Simulation summary

Formula & Symmetry & Theory & Bulk modulus [GPa] \\
\hline
TiMn2Ge & Fm-3m & r2SCAN meta-GGA & 95 \\